r²SCAN+rVV10 run on LaRuPb [P4/nmm, #129] finished: electronic DOS in a window of about ±0.2 eV centered on the Fermi energy = 0.956 states/eV per atom
r2SCAN meta-GGA run on AgCuAu2Sn2 [Immm], +1% uniaxial strain along [100] finished: electronic DOS in a window of about ±0.2 eV centered on the Fermi energy = 0.315 states/eV per atom, total energy per atom referenced to zero strain = 0.387 meV/atom, uniaxial normal stress (compression negative) = 0.630 GPa
SOGGA run on NbSiSe [P4/nmm, #129], (001)-plane biaxial strain: +1.6% finished: electronic DOS in a window of about ±0.2 eV centered on the Fermi energy = 0.461 states/eV per atom
DFT-LDA run on Ti3Al7 [C2/m, #12] finished: electronic DOS in a window of about ±0.2 eV centered on the Fermi energy = 0.481 states/eV per atom